Simulation summary

molybdenum vanadium rhenium sulfide (Mo2VReS8) (space group Cm, monoclinic), N_S (site 6 of 8), 1 of 16 replaced; vdW-DF-cx (remark: doubtful: it includes the strain energy of another functional's geometry); substitution energy: 0.55 eV
intermetallic Mg2ScSn (space group P4/mmm, tetragonal), Bi_Sn, 1 of 8 replaced; SOGGA (remark: doubtful: it includes the strain energy of another functional's geometry); substitution energy: 0.50 eV
TiTa4NbC6 (space group Pmm2), Sn substituting for Nb, 1 in 4; vdW-DF3-opt1 (remark: doubtful: it includes the strain energy of another functional's geometry); substitution energy: 5.67 eV
ordered GaTe0.5Se0.125S0.375 (space group Pm, monoclinic), Br_Te (site 4 of 4), 1 of 8 replaced; rev-vdW-DF2 (remark: doubtful: it includes the strain energy of another functional's geometry); substitution energy: 0.23 eV
intermetallic LaCuIn (space group P31m, trigonal), Mg_In, 1 of 9 replaced; BLYP (remark: doubtful: it includes the strain energy of another functional's geometry); substitution energy: 0.18 eV
CmSe2 (space group P4/nmm, tetragonal), Te_Se (8-fold site), 1 of 16 replaced; r²SCAN; substitution energy: 0.51 eV
intermetallic Y2NbIr3 (space group P6_3/mmc, hexagonal), Sc_Nb, 1 of 6 replaced; r²SCAN; substitution energy: -0.45 eV
TiRh5 (space group Cmmm), Mn substituting for Ti, 1 in 6; r2SCAN+rVV10; substitution energy: 1.76 eV